Computed values

Crystal, Space group, Theory, Result
Y4PdC2, "Cmcm, no. 63", r2SCAN, Y 4d PDOS per atom integrated over occupied states 1.9; Pd 4d PDOS per atom integrated over occupied states 9.3; Pd 4d-band center vs. EF (occupied states) -3.46 eV; C 2p PDOS per atom integrated over occupied states 3.4; C 2p-band center vs. EF (occupied states) -1.61 eV
Mg3RhBi, Pmma, r2SCAN, ε2^inter(3 eV) 15; ε2^inter(5 eV) 5.8
Ba4MnAs4, "P42/nmc, no. 137", r2SCAN+SOC, magnetocrystalline anisotropy coefficient 0.40 MJ/m³; magnetic anisotropy energy (MAE) 0.76 meV per magnetic atom; total spin magnetisation (μ₀M_spin) 0.12 T
HfCd, "P4/nmm, no. 129", r2SCAN, ε2^inter(3 eV) 20; ε2^inter(5 eV) 5.5
Mg8Ir2Cu, "C2/m, no. 12", r2SCAN, N(EF) including spin-orbit coupling 0.35 per eV per atom; atomisation energy per atom including spin-orbit effects 2.97 eV per atom
VMnB2, "Pnma, no. 62", r2SCAN, mean Bader basin volume V_Bader of V 8.8 Å3; mean Bader basin volume V_Bader of Mn 9.8 Å3; mean Bader basin volume V_Bader of B 8.4 Å3
La2AuZn3Ge4, "P-4m2, no. 115", r2SCAN, ε2^inter(3 eV) 17; ε2^inter(5 eV) 7.2
CsCaErBr6, "P312, no. 149", r2SCAN+rVV10, energy offset between the first and second valence bands 0.00 eV